Computed values

With HSE06 on r²SCAN geometries, we obtain for an O atom (neighbours Ga at 2.01 Å (which has 5 O), Zn at 2.07 Å (5 O), In at 2.16 Å (4 O), In at 2.35 Å (6 O); 2.1 Å from the defect) at an O vacancy (charge +1; the missing O was bonded to 2 In and 1 Ga; nearest metals In at 1.9 Å, In at 2.0 Å, Ga at 2.1 Å, Ga at 2.9 Å and In at 3.5 Å) in low-density amorphous structure of InGaZnO4 at 5.24 grams per cubic centimetre (remark: a learned potential made the glass; this form is never the stable one in HSE06) a s-channel spin population in the atom's projector augmented-wave sphere of 0.011 electrons and a p-orbital spin population in the atom's PAW sphere of 0.084 electrons.

With r²SCAN+rVV10, we obtain for SiH3(NEt2) adsorbed on fluorinated monoclinic HfO2(-111), with 18.3 F per nm² (coverage 0.76 per nm², intact) (remark: not checked against measurements; the surface is metastable, as it has a lower form; a bond of the surface opens) an energy of adsorption, negative when adsorption is favorable of -0.86 eV.

Calculations on the reaction MoO(OH)* → MoO2* + H* on Si-terminated Mo5Si3(110) with harmonic transition-state theory on rev-vdW-DF2 (remark: this method missed its lab check on barriers) yield a log10(kf/s⁻¹) at 200 °C of 3.5, a log10(kf/s⁻¹) at 300 °C of 5.1, a log10(kf/s⁻¹) at 400 °C of 6.2 and a log10 kb (s⁻¹ per site, unit coverages) at 300 °C of 2.1.

With a mean-field microkinetic model on rev-vdW-DF2 (worse than guessing on published processes), we obtain for thermal ALD of NiAl on Al/Ni-terminated NiAl(110) from Ni(iPr-dad)2, then AlH3(N(CH3)3) (doses: 10 Pa for 2 s then 100 Pa for 10 s, with 5 s purges, iPr-dad: 1,4-diisopropyl-1,4-diazabutadiene) (remark: this model missed its lab check; the model has no sink for the precursor's carbon, so any that stays limits growth; the cycles deposit an excess of the co-reactant's metal, off the film's composition, with solid AlN favoured; the co-reactant alone keeps depositing its own metal) a net Al atom uptake per ALD cycle at 100 °C of 1.4e+06 atoms/nm² and a net Ni atom uptake per ALD cycle at 100 °C of 0.92 atoms/nm².

Calculations on the gas-phase dissociative electron attachment e⁻ + POCl → PO + Cl⁻ with r²SCAN-D4//ωB97X-D3(BJ) (remark: not checked against measurements) yield a thermochemical onset at 0 K of 0.27 eV.

Calculations on the reaction Si-H* + aniline → Si-NHPh* + H2 on H-terminated 4H-SiC(0001) (one H per surface Si atom) (0.98 nm² cell) with rev-vdW-DF2//r²SCAN+rVV10 (remark: not checked against measurements; on the hexagonally stacked one of this polytype's two terraces) yield an adsorbed-product state energy with respect to the isolated reactants of -0.33 eV, an energy of the separated products relative to the separated reactants of -0.27 eV and a reaction energy for desorption of the gaseous product of 0.06 eV.

With HSE06 on r²SCAN+rVV10 geometries, we obtain for antipolar orthorhombic (Pbca) ZrO2 with Sr on 3.12% of the cation sites and compensating vacancies on 1.56% of the O sites (clamped to the polar phase's (001) plane at -1% biaxial strain, in its own lowest orientation, one quasi-random Zr31SrO63 cell) (remark: not checked against measurements) a highest occupied level relative to that of the polar Pca2_1 film, aligned at the anions of -0.11 eV and a CBM position referenced to the CBM of the polar Pca21 film, using anion alignment of 0.14 eV.

Calculations on the band of the antisymmetric N-H stretch of hydrogen-bonded NH2 bonded to N (mixed with the N-H stretch of NH bonded to Mo and N; one mode per cell) at the reacting site after the step N-MoF5* + N2H4 → N-MoF4(NHNH2)* + HF (earlier: MoF6 binds at N-H and loses F as HF; one surface proton had also moved) on β-Si3N4(0001) with surface densities of 6.0 nm⁻² for NH2 and 6.0 nm⁻² for NH (1.5 nm² cell) with PBEsol (remark: such values missed their lab check in r2SCAN+rVV10; the product may have lower forms) yield a wave number (harmonic) of 3435 1/cm.

Calculations on Al replacing Si neighboring S replacing O in α-quartz SiO2 (charge -1, atom: O with 1 Si at 1.58 Å and 1 Al at 1.73 Å, 1.7 Å from the defect) with HSE06 ΔSCF on r²SCAN geometries (remark: such values missed their lab check) yield an O 1s binding energy shift with respect to the pristine bulk of -2.30 eV.

Calculations on gaseous PtF6 (name: platinum hexafluoride) with ωB97M-V//ωB97X-D3(BJ) yield a F 2p contribution to the orbital from which the electron is removed in vertical ionisation of 59 %, a Pt 5d contribution to the orbital from which the electron is removed in vertical ionisation of 40 % and an RMS radius of the orbital vacated by vertical ionization of 1.6 angstrom.

With optB88-vdW//rev-vdW-DF2, we obtain for NH* + O* → OH* + N* on Ir(111) (remark: the same calculation in rev-vdW-DF2 missed its lab check) an activation energy Ea (reference: reactants adsorbed separately) of 1.59 eV.

With r²SCAN+rVV10, we obtain for one Ar atom in glassy AlN (at one cell's bottleneck, in a ring of 5 Al and 5 N atoms, centred 1.34 Å from the nearest atom of the undisturbed glass, closest contact Ar to Al 2.21 Å) (remark: not checked against measurements; a learned potential made the glass; bonds of the glass change; a lower path may be missing) a percolation barrier for permeation through the glass, measured from the free gas of 7.37 eV, an Ea for diffusion (highest transition state on the easiest route through the glass vs. the most stable site) of 5.17 eV and a zero-point energy correction to the permeation barrier of 0.04 eV.